DFT results

r2SCAN meta-GGA predicts that the (001) face of yttrium palladium borocarbide in No. 139 (outermost layer half a plane of Pd, subsurface B) has a work function φ of 4.2 eV.